Calculated properties

According to DFT (PBEsol), a neutral strontium vacancy (V_Sr) in Al3Zn4AuSr2 [P-4m2, tetragonal] (40-atom cell) has a density of states within about 0.4 eV of the Fermi level of 0.432 states/eV per atom.
At the DFT (PBEsol) level, a neutral native gold interstitial (Au_i) in AuNiBa2As2 [P-6m2, hexagonal] (24-atom cell) (remark: doubtful: a label or description may not fit the structure that was computed) shows a density of states within about 0.4 eV of the Fermi level of 0.382 states/eV per atom.
According to DFT (PBEsol), a neutral aluminum vacancy (V_Al) (site 1 of 3) in Al8CoHf2 [P4/mmm, tetragonal] (33-atom cell) has a density of states within about 0.4 eV of the Fermi level of 0.356 states/eV per atom.
According to DFT (PBEsol), a hafnium substitutional on manganese (Hf_Mn) in Heusler GaMnCo2 (25% Hf) has a density of states within about 0.4 eV of the Fermi level of 0.573 states/eV per atom, a spin polarisation near the Fermi level of 57.82 %, a net spin moment of the cell of 13.18 μB and a largest spin moment on one atom of 2.778 μB.
At the DFT (r2SCAN) level, a neutral gold vacancy (V_Au) in ZnAu2Mg3 [P4/mmm, tetragonal] (24-atom cell) shows a density of states within about 0.4 eV of the Fermi level of 0.280 states/eV per atom.
According to hybrid DFT (HSE06), AlAuPd2 [P4/mmm, tetragonal] has a density of states within about 0.4 eV of the Fermi level of 0.253 states/eV per atom.
At the hybrid DFT (HSE06) level, Zn substituting for Ga (next to 4 Cu, 9 Ga and 1 Sc) in ScCu5Ga7 [Cm] (1 in 14) shows a density of states within about 0.4 eV of the Fermi level of 0.211 states/eV per atom.
At the DFT (PBEsol) level, a copper substitutional on iron (Cu_Fe) in Ga3Co4Fe [P4/mmm, tetragonal] (1 in 4) shows a density of states within about 0.4 eV of the Fermi level of 0.610 states/eV per atom, a spin polarisation near the Fermi level of -11.95 % and a largest spin moment on one atom of 2.807 μB.
At the hybrid DFT (HSE06) level, Si3C [P-3m1, trigonal] shows a density of states within about 0.4 eV of the Fermi level of 0.117 states/eV per atom.
According to LDA (VWN), Sc2ZrZn [P4/mmm] has a density of states within about 0.4 eV of the Fermi level of 1.093 states/eV per atom.
According to DFT (LDA), a neutral O vacancy (site 4 of 4) in AgSO4 [P-1] (36-atom cell) has a density of states within about 0.4 eV of the Fermi level of 0.286 states/eV per atom.
At the DFT (LDA) level, a neutral cobalt vacancy (V_Co) in ZnCoSb [F-43m, cubic] (24-atom cell) shows a density of states within about 0.4 eV of the Fermi level of 0.727 states/eV per atom.
According to hybrid DFT (HSE06), Sc3Co2Zn3 [P31m] (remark: doubtful: it relaxed to a cell whose proportions differ from the given one's by over 8%) has a density of states within about 0.4 eV of the Fermi level of 0.477 states/eV per atom.
At the SCAN level, PtIrScMg [P4mm, tetragonal] shows a density of states within about 0.4 eV of the Fermi level of 0.228 states/eV per atom.
At the hybrid DFT (HSE06) level, a niobium substitutional on titanium (Nb_Ti) (site 4 of 4) in Ti8CN4 [P-4m2, tetragonal] (1 in 16) shows a density of states within about 0.4 eV of the Fermi level of 0.379 states/eV per atom.
According to GAM, a platinum substitutional on iridium (Pt_Ir) in Al3IrHf2 [P6_3/mmc, hexagonal] (1 in 6) has a density of states within about 0.4 eV of the Fermi level of 0.797 states/eV per atom.
According to DFT (r2SCAN), an aluminum substitutional on silicon (Al_Si) (site 2 of 4) in W4TaGe2Si8 [I4/mmm, tetragonal] (6.25% Al) has a density of states within about 0.4 eV of the Fermi level of 0.194 states/eV per atom.
At the DFT (PBEsol) level, a tin substitutional on aluminum (Sn_Al) (site 1 of 2) in ZrHf2Al4C6 [R-3m, rhombohedral] (1 in 16) shows a density of states within about 0.4 eV of the Fermi level of 0.134 states/eV per atom.
According to DFT (PBEsol), Co3Cu4 [R3] has a density of states within about 0.4 eV of the Fermi level of 0.903 states/eV per atom, a spin polarisation near the Fermi level of -62.84 % and a largest spin moment on one atom of 1.516 μB.
According to HISS, a scandium substitutional on tantalum (Sc_Ta) in tantalum disilicide [P3_212, trigonal] (1 in 9) has a density of states within about 0.4 eV of the Fermi level of 0.206 states/eV per atom.
According to DFT (r2SCAN), Zn substituting for Ge in Ti3Ge [Pm-3n] (1 in 8) has a density of states within about 0.4 eV of the Fermi level of 1.298 states/eV per atom.
According to DFT (r2SCAN), Zn6PdCo [P4/mmm, tetragonal] has a density of states within about 0.4 eV of the Fermi level of 0.480 states/eV per atom.
According to DFT (r2SCAN), Zr substituting for Ti (site 1 of 6) in Ti6V2CN3 [Cm] (1 in 18) has a density of states within about 0.4 eV of the Fermi level of 0.604 states/eV per atom.
At the DFT (r2SCAN) level, a tellurium substitutional on selenium (Te_Se) (next to 4 Sr and 2 Y) in YSr4Se5 [I4/m, tetragonal] (1 in 15) shows a density of states within about 0.4 eV of the Fermi level of 0.269 states/eV per atom.
At the OFR2 level, a calcium substitutional on ytterbium (Ca_Yb) in Ir2Yb [Fd-3m, cubic] (1 in 8) shows a density of states within about 0.4 eV of the Fermi level of 0.875 states/eV per atom.
At the BEEF-vdW level, HfZr2Ti4N7 [R3m] shows a density of states within about 0.4 eV of the Fermi level of 0.401 states/eV per atom.
According to DFT (PBEsol), a zinc substitutional on cobalt (Zn_Co) in Pd9CoFe2 [P4/mmm, tetragonal] (1 in 4) has a density of states within about 0.4 eV of the Fermi level of 1.074 states/eV per atom, a spin polarisation near the Fermi level of -48.17 %, a net spin moment of the cell of 42.87 μB and a largest spin moment on one atom of 3.286 μB.
At the DFT (PBEsol) level, a hafnium substitutional on tantalum (Hf_Ta) (next to 2 Nb, 2 Ta and 4 W) in W5NbTa2 [P2/m, monoclinic] (25% Hf) shows a density of states within about 0.4 eV of the Fermi level of 0.648 states/eV per atom.
At the HSE12s level, a neutral gallium antisite on the germanium site (Ga_Ge) in Ga3FeLa3Ge2 [P31m, trigonal] (27-atom cell) shows a density of states within about 0.4 eV of the Fermi level of 0.441 states/eV per atom.
At the r2SCAN+SOC level, PdRuLa2 [Fm-3m, cubic] shows a density of states within about 0.4 eV of the Fermi level of 0.546 states/eV per atom.
According to hybrid DFT (HSE06), a neutral antimony vacancy (V_Sb) (next to 3 Cu) in CuPtBa2Sb2 [P-6m2, hexagonal] (24-atom cell) has a density of states within about 0.4 eV of the Fermi level of 0.233 states/eV per atom.
According to BLYP, Ca2MgRh3 [P63/mmc] has a density of states within about 0.4 eV of the Fermi level of 0.841 states/eV per atom.